According to r2SCAN meta-GGA, LiTi3N4 in No. 221 (spin-orbit: if heavy) has a phonon-limited resistivity at 300 K along the best direction in r2SCAN, with any correction for spin-orbit coupling of 23.76 μΩ cm, a ratio of the highest to the lowest resistivity by direction in r2SCAN, with any correction for spin-orbit coupling of 1.00, a phonon-limited resistivity at 77 K by Ziman's formula of 1.33 μΩ cm, a rise of the phonon-limited resistivity with temperature at 300 K in r2SCAN, with any correction for spin-orbit coupling of 0.491 % per K, a Drude lifetime of the electrons at 300 K in r2SCAN, with any correction for spin-orbit coupling of 9.0 fs and a plasma energy in r2SCAN, with any correction for spin-orbit coupling of 4.79 eV.

According to r2SCAN meta-GGA, scandium monoselenide in No. 194 has a bulk modulus of 89 GPa.

At the HSE06, on the structure from r²SCAN, of the electrons alone, at long wavelengths level, Y2Si3O3N4 melilite shows a birefringence in HSE06 of 0.005 and a refractive index in HSE06 of 2.004.

According to HSE06 hybrid DFT, rock-salt gallium nitride in No. 225 has a calculated band gap of 1.90 eV. Measurements on GaN (wurtzite, P63mc) find a band gap of 3.3 eV.

According to G0W0@r²SCAN, Rb3SbF6 in No. 14 (gap: G0W0) has a calculated least direct gap by G0W0, before the exciton of 7.38 eV.

At the r2SCAN meta-GGA level, NiCu4Al5 in C2/m shows a product of λ and the phonons' mean square energy in r2SCAN of 154 meV² and a logarithmic mean energy of the phonons that couple in r2SCAN of 22.2 meV.

According to r²SCAN+rVV10, Mn7Sb2S10 in No. 12 has a density of 4.28 g/cm³, an energy above competing phases of 43 meV/atom and a cohesive energy of 4.04 eV/atom.

According to HSE06 hybrid DFT, Cu4Mo5O17 in No. 2 has a calculated band gap of 1.67 eV.